Simulation summary

Hf0.5Zr0.5O2 (Pca2₁) doped with Te at 6.25% of the cation sublattice, zero external stress, one special quasi-random Hf15Zr15Te2O64 cell, domain-wall-free switching with interchange of the spacer and polar layers by r²SCAN+rVV10 (remark: not checked against measurements; another path to the same state is lower) → barrier height for polarization switching 101.6 meV per formula unit
hexagonal ZnO (P63mc) with Al substituting for 2.78% of the Zn atoms (1.2×10²¹ cm⁻³), periodic neutral impurities, r2SCAN lattice of the undoped host, spin-orbit coupling neglected by HSE06 on r²SCAN geometries (remark: this method missed its lab check) → electron optical mass parallel to c for the rigid-band host at equal carrier concentration 0.435 mₑ, optical effective mass for E ⊥ c (pure host, rigid bands, equal electron count) 0.453 mₑ
Al3Zr (I4/mmm), off-center substitutional Ni at the Zr site, Strukturbericht D0_23 by PBEsol (remark: not checked against measurements) → formation energy relative to the most stable Ni site in the extreme Al-rich limit, where a native defect has zero formation energy 0.00 eV, formation energy relative to the most stable Ni site in the extreme Zr-rich limit, where a native defect has zero formation energy 2.69 eV, ΔEf relative to the most stable Ni site (midpoint chemical potentials) 0.96 eV
individual Mo atom on the (100) surface of Cu by r²SCAN+rVV10 → d_min(adatom–Cu) at the saddle point of the lowest-energy hopping path 2.50 Å, elevation above the unadsorbed surface's outermost atom at the activated state of the easiest hop 2.03 Å, atoms-in-molecules (AIM) charge at the saddle point of the minimum-barrier hop 0.35 e, size of the adatom's Hirshfeld spin moment at the activated state of the easiest hop 4.37 μ_B
hydrogen-covered germanium (111) surface, reaction SnCl4(g) + H* → SnCl3* + HCl(g) (exchange with a surface group; the two bonds swap partners) at a surface Ge atom, 1.25 nm² simulation cell by r²SCAN+rVV10 → length of the newly formed Sn-Ge bond in the product 2.64 Å
gas-phase reaction SiH(NMe2)3 + NH3 → Si(NH2)(NMe2)3 + H2 by ωB97M-V//PBE0-D3(BJ) → ΔH_rxn at 298 K -56.1 kJ mol⁻¹, Gibbs free energy change of the reaction at 298 K and 1 bar -48 kJ mol⁻¹, Gibbs free energy change of the reaction at 500 K and 1 bar -43 kJ mol⁻¹, Gibbs free energy change of the reaction at 700 K and 1 bar -41 kJ mol⁻¹
wurtzite CdSe, Mo_{Cd} by HSE06 → photoluminescence linewidth at 300 K for recombination of a valence-band hole with the defect in charge state +1 0.37 eV
amorphous SiO2 with 4.1 OH per nm², reaction O-H* + HfI4 → O-HfI3* + HI at a full inhibitor layer of bis(dimethylamino)dimethylsilane (bound by SiMe2(NMe2)2 + H* → SiC4H12N* + C2H7N; 2.1 per nm²), less one molecule per cell,, 1.45 nm² cell, gas at 10 Pa by transition-state theory on ωB97M-V//r²SCAN+rVV10 (remark: not checked against measurements; an unconfirmed saddle; one patch of a glass that a learned potential made; the reference layer relaxed to a lower form; the slab has a lower form; with estimated vibrations) → Arrhenius activation energy of the reaction from the adsorbed state at 250 °C 0.73 eV, log10 of the first-order rate constant for reaction of the adsorbed species, in s⁻¹, at 250 °C 6.1, common logarithm of the rate coefficient for the reverse process (per second) at 250 °C 9.7, lg of the reactive collision probability at the surface at 250 °C -0.4
[IrCl(H2O)5]²⁺ + Cl⁻ = [IrCl2(H2O)4]⁺ + H2O in aqueous solution by DLPNO-CCSD(T)/CBS//B3LYP-D4 plus ωB97M-V/SMD solvation with no outer waters (remark: the same calculation in ωB97M-V/SMD missed its lab check; the method's mean absolute error on like measurements is 9.5 log units; a structure keeps a stray imaginary mode) → binding constant expressed as log10 K at 25 °C 13.7
the aqueous equilibrium [Zr(OH)2(H2O)6]²⁺ + C2H4O2 ⇌ [Zr(C2H3O2)(OH)(H2O)6]²⁺ + H2O, ligand, in any protonation state: acetate by PBE0-D3(BJ)/SMD//B3LYP-D4 with 12 explicit outer waters (remark: not checked against measurements, and ωB97M-V/SMD's mean absolute error on binding constants is 1.8 log units) → log K at 25 °C 0.9
free-standing (011) slab of monoclinic (P21/c) Hf0.5Zr0.5O2 with 6 cation layers, alternating Hf/Zr atomic layers, clean surfaces by one-shot HSE06 on r²SCAN+rVV10 orbitals and geometries (remark: not checked against measurements; the k-mesh can miss a band edge) → E_vac − E_VBM averaged over both surfaces 7.05 eV, mean electron affinity of the two faces 1.65 eV, calculated energy band gap (counting any surface states) 5.4 eV
gas-phase reaction Be(OtBu)2 → Be(OH)(OtBu) + Me2C=CH2 by ωB97M(2)//PBE0-D3(BJ) (remark: not checked against measurements) → enthalpy of activation at 298 K (one step) 257.3 kJ mol⁻¹